DFT results

rev-vdW-DF2 run on otherwise H-covered Si(001)-2×1, with its top layer of Ge, band of the rock of BH2 bonded to two Ge (mixed with the twist of BH2 bonded to two Ge; one mode per cell) at the reacting site after the step B2H6(g) → BH3* + BH3(g) (at the two atoms of one dimer (bare Ge and bare Ge)), 2.4 nm² cell (remark: not checked against measurements; the product may have lower forms) finished: IR band intensity per simulation cell (electric field along the surface normal) = 0.0 km/mol
PBEsol run on α-cristobalite SiO2(101) with 4.9 single silanols per nm², band of the Hf-O stretch of OH bonded to Hf (mixed with the bend of OH bonded to Hf; the 2nd highest in wavenumber of 3 such; one mode per cell) at the reacting site before the step Hf-O-H* + SiCl4 → Hf-O-SiCl3* + HCl (earlier: HfCl4 binds at O-H and loses Cl as HCl, then H2O replaces the grafted group's Cl with OH, releasing HCl (three times)), 1.6 nm² cell (remark: not checked against measurements; less sure, as it couples to atoms that were held; rough, from few k-points) finished: IR intensity per cell summed over both in-plane directions = 52 km/mol
rev-vdW-DF2 run on hydroxylated monoclinic HfO2(-111) with terminal and bridging OH densities of 2.3 and 2.3 nm⁻² respectively, band of the C-C stretch of CH bonded to two C (mixed with the bend of CH bonded to two C; skeletal bend at CH bonded to two C; the 3rd highest in wavenumber of 3 such; one mode per cell) at the reacting site after the step OH* + aniline → NHPh* + H2O, cell covering 1.3 square nanometres (remark: not checked against measurements; the product may have lower forms) finished: IR band intensity per simulation cell (electric field along the surface normal) = 0.7 km/mol
HSE06-D3(BJ) run on β-Si3N4(0001) surface terminated with 6.0 NH2 and 6.0 NH per nm², band of the antisymmetric C-H stretch of CH3 bonded to Si (4 modes per cell) at the reacting site after the step N-H* + SiMe3Cl → N-SiMe2Cl* + CH4, cell covering 1.5 square nanometres (remark: not checked against measurements; the product may have lower forms) finished: IR band intensity per simulation cell (electric field along the surface normal) = 5.6 km/mol